Computed values

1. Sr<sub>2</sub>RhPd<sub>3</sub>Ga<sub>4</sub> (P-4m2, #115): r²SCAN hyperbolic spectral bandwidth Δ(ħω) 0.00 eV, average imaginary part of the interband relative permittivity (800–2500 nm) 49
2. Ta<sub>4</sub>SeS (P4mm, #99): r2SCAN+rVV10 hyperbolic spectral bandwidth Δ(ħω) 0.00 eV, average imaginary part of the interband relative permittivity (800–2500 nm) 45
3. Ca<sub>2</sub>CuIn<sub>3</sub> (Pmm2, #25): r²SCAN hyperbolic spectral bandwidth Δ(ħω) 0.18 eV, average imaginary part of the interband relative permittivity (800–2500 nm) 18
4. SrLaPd4In2 (P-6m2): r²SCAN hyperbolic spectral bandwidth Δ(ħω) 0.00 eV, average imaginary part of the interband relative permittivity (800–2500 nm) 24
5. NiRh<sub>2</sub> (Immm, #71): r²SCAN hyperbolic spectral bandwidth Δ(ħω) 0.00 eV, average imaginary part of the interband relative permittivity (800–2500 nm) 90
6. Mg<sub>8</sub>PtCu<sub>2</sub> (C2/m, #12): r²SCAN hyperbolic spectral bandwidth Δ(ħω) 0.00 eV, average imaginary part of the interband relative permittivity (800–2500 nm) 42
7. Sr<sub>4</sub>Pt<sub>9</sub>Al<sub>13</sub> (P-6m2, #187): r²SCAN hyperbolic spectral bandwidth Δ(ħω) 0.00 eV, average imaginary part of the interband relative permittivity (800–2500 nm) 46
8. YPd<sub>2</sub>Ga (P6<sub>3</sub>/mmc, #194): r²SCAN hyperbolic spectral bandwidth Δ(ħω) 0.00 eV, average imaginary part of the interband relative permittivity (800–2500 nm) 27
9. Ti<sub>2</sub>MoRh<sub>9</sub> (P4/mmm, #123): r²SCAN hyperbolic spectral bandwidth Δ(ħω) 0.00 eV, average imaginary part of the interband relative permittivity (800–2500 nm) 51
10. Y2Pd5Cu5 (Pmmm): r²SCAN hyperbolic spectral bandwidth Δ(ħω) 0.00 eV, average imaginary part of the interband relative permittivity (800–2500 nm) 38
11. Ca<sub>2</sub>MgPt<sub>2</sub>Al<sub>3</sub> (Cm, #8): r²SCAN hyperbolic spectral bandwidth Δ(ħω) 0.00 eV, average imaginary part of the interband relative permittivity (800–2500 nm) 34
12. AgZr2N (#63): r²SCAN hyperbolic spectral bandwidth Δ(ħω) 0.00 eV, average imaginary part of the interband relative permittivity (800–2500 nm) 37
13. Y<sub>2</sub>Al<sub>3</sub>Ge (Pmm2, #25): r²SCAN hyperbolic spectral bandwidth Δ(ħω) 0.00 eV, average imaginary part of the interband relative permittivity (800–2500 nm) 17
14. Y<sub>2</sub>MnRu<sub>3</sub> (P6<sub>3</sub>/mmc, #194): r²SCAN hyperbolic spectral bandwidth Δ(ħω) 0.00 eV, average imaginary part of the interband relative permittivity (800–2500 nm) 55
15. Cs<sub>3</sub>Ag<sub>2</sub>CaCl<sub>9</sub> (P-3m1, #164): r2SCAN+rVV10 hyperbolic spectral bandwidth Δ(ħω) 0.09 eV, average imaginary part of the interband relative permittivity (800–2500 nm) 7.4
16. C14 MoBe<sub>2</sub>: r²SCAN hyperbolic spectral bandwidth Δ(ħω) 0.00 eV, average imaginary part of the interband relative permittivity (800–2500 nm) 39
17. Pd4SnTe (Cmcm): r²SCAN hyperbolic spectral bandwidth Δ(ħω) 0.00 eV, average imaginary part of the interband relative permittivity (800–2500 nm) 52
18. ScMgAu<sub>4</sub> (C2/m, #12): r²SCAN hyperbolic spectral bandwidth Δ(ħω) 0.00 eV, average imaginary part of the interband relative permittivity (800–2500 nm) 20
19. Ag<sub>7</sub>O<sub>8</sub>(NO<sub>3</sub>) (Fmm2, #42): r²SCAN hyperbolic spectral bandwidth Δ(ħω) 0.00 eV, average imaginary part of the interband relative permittivity (800–2500 nm) 9.2
20. CdBiSb (C2/m): r2SCAN+rVV10 hyperbolic spectral bandwidth Δ(ħω) 0.00 eV, average imaginary part of the interband relative permittivity (800–2500 nm) 62
21. HfMo<sub>2</sub> (P6<sub>3</sub>/mmc, #194): r²SCAN hyperbolic spectral bandwidth Δ(ħω) 0.00 eV, average imaginary part of the interband relative permittivity (800–2500 nm) 50
22. Zr2Ag3Al2 (Cmmm): r²SCAN hyperbolic spectral bandwidth Δ(ħω) 0.00 eV, average imaginary part of the interband relative permittivity (800–2500 nm) 37
23. Ba<sub>2</sub>Pd<sub>4</sub>PtSb<sub>3</sub> (P-4m2, #115): r²SCAN hyperbolic spectral bandwidth Δ(ħω) 0.00 eV, average imaginary part of the interband relative permittivity (800–2500 nm) 24
24. Sr<sub>2</sub>Cu<sub>4</sub>AlSi<sub>3</sub> (P-4m2, #115): r²SCAN hyperbolic spectral bandwidth Δ(ħω) 0.00 eV, average imaginary part of the interband relative permittivity (800–2500 nm) 23